surface reaction CH3(a) → CH2(a) + H(a) on Mo(110) with CH3 preadsorbed at 5.3 nm⁻², 1.12 nm² cell by RPBE//rev-vdW-DF2 -> forward activation barrier from the adsorbed reactant 0.57 eV, change in transition-state energy from the clean surface, with both energies relative to the gas 0.61 eV
isomerization of the cyclic adsorbate cyclo[C(CHC)CHCHCHCH]* to ring-opened CHCHCHC(CH)CHC* on Rh(111) by r²SCAN+rVV10//rev-vdW-DF2 (remark: the same calculation in rev-vdW-DF2 missed its lab check; the slab's lower magnetic state isn't used) -> forward activation barrier from the adsorbed reactant 1.19 eV
the reaction Ni(tmeda)Cl2* → NiCl2* + tmeda* on Ni-terminated δ-Ni2Si(100) (axes b < a < c), tmeda: tetramethylethylenediamine by optB88-vdW//rev-vdW-DF2 (remark: the same calculation in rev-vdW-DF2 missed its lab check; the path may rise further; only an estimate, as no saddle converged) -> forward activation barrier from the adsorbed reactant 0.20 eV, apparent activation barrier, referenced to the gas-phase reactant -2.50 eV
decomposition of adsorbed CH3C to adsorbed CH3 and adsorbed atomic carbon on the Ir(211) surface by rev-vdW-DF2 (remark: this method missed its lab check) -> forward activation barrier from the adsorbed reactant 1.53 eV
surface reaction CH2C(O)CHC(CH2)O_ads → CH2C(O)CHCO_ads + CH2_ads over Ni(111) by rev-vdW-DF2 (remark: this method missed its lab check) -> forward activation barrier from the adsorbed reactant 0.98 eV
(CH3)3CNH2* dissociation to CH3C(CH2)(CH3)NH2* + H* at the (110) surface of tungsten by RPBE//rev-vdW-DF2 -> forward activation barrier from the adsorbed reactant 0.79 eV, apparent activation barrier, referenced to the gas-phase reactant 0.36 eV
elementary step Ti(CH3)(NH3)Cl3* → Ti(NH3)Cl3* + CH3* on TiN(100) with mixed N/Ti termination by r²SCAN+rVV10//rev-vdW-DF2 (remark: the same calculation in rev-vdW-DF2 missed its lab check) -> forward activation barrier from the adsorbed reactant 1.36 eV
reaction SiH3SiHSiH3* → SiH3SiH* + SiH3* on Si/Ti-terminated C54-TiSi2(131) (axes a < b < c) by r²SCAN+rVV10//rev-vdW-DF2 (remark: the same calculation in rev-vdW-DF2 missed its lab check; the saddle has no imaginary mode on a rigid slab; the barrier may be too low, as DFT didn't follow the whole path) -> forward activation barrier from the adsorbed reactant 0.05 eV
the reaction Mo(N(CH3)2)(NH3)* → Mo(N(CH3)2)(NH2)* + H* on Mo/N-terminated β-Mo2N(001) by optB88-vdW//rev-vdW-DF2 (remark: the same calculation in rev-vdW-DF2 missed its lab check) -> forward activation barrier from the adsorbed reactant 0.66 eV
SiI2CH2CHCH2* → SiICH2CHCH2* + I* on the Ni/Si-terminated NiSi(010) surface (lattice parameters b < a < c) by optB88-vdW//rev-vdW-DF2 (remark: the same calculation in rev-vdW-DF2 missed its lab check) -> forward activation barrier from the adsorbed reactant 0.23 eV
the reaction Ru(tmm)* → Ru* + tmm* on Ru(0001), tmm: trimethylenemethane by optB88-vdW//rev-vdW-DF2 (remark: the same calculation in rev-vdW-DF2 missed its lab check) -> forward activation barrier from the adsorbed reactant 0.33 eV
CH3NH* → CH2NH* + H* on Al/Ni-terminated NiAl(110) by RPBE//rev-vdW-DF2 -> forward activation barrier from the adsorbed reactant 1.24 eV
loss of one F atom from adsorbed SiH3F to the surface, forming SiH3* and F*, on Si-terminated MoSi2(112) in the tetragonal phase by r²SCAN+rVV10//rev-vdW-DF2 (remark: the same calculation in rev-vdW-DF2 missed its lab check) -> forward activation barrier from the adsorbed reactant 0.71 eV, apparent activation barrier, referenced to the gas-phase reactant 0.41 eV
formation of AlBr* and N(CH3)2* from Al(N(CH3)2)Br* on the Al3Ta(110) surface terminated by aluminum by RPBE//rev-vdW-DF2 -> forward activation barrier from the adsorbed reactant 1.08 eV
the reaction SiHBr3* → SiHBr2* + Br* on Si-terminated Mo3Si(110) by optB88-vdW//rev-vdW-DF2 (remark: the same calculation in rev-vdW-DF2 missed its lab check; it probably has a faster way to split; DFT didn't follow the whole path) -> forward activation barrier from the adsorbed reactant 0.00 eV, apparent activation barrier, referenced to the gas-phase reactant -0.66 eV
surface step H2O(ads) → OH(ads) + H(ads) on CsCl-structured RuSi(110) with mixed Ru/Si termination by RPBE//rev-vdW-DF2 -> forward activation barrier from the adsorbed reactant 0.90 eV, apparent activation barrier, referenced to the gas-phase reactant 0.84 eV